crystal	space group	method	modulus of rigidity (G) [GPa]	Young's modulus (Y) [GPa]
orthorhombic BaHgSe2	Pmc21	DFT (r2SCAN)	16	42